Calculated properties

Q: What does RPBE at r2SCAN's lattice give for a calcium-on-zirconium substitution next to a carbon-on-oxygen substitution in monoclinic zirconia (defect charge +4, O site with CN = 3, C1 point symmetry)?
A: The mean distance from C to 3 O neighbours (for the defect's C) is 1.290 Å.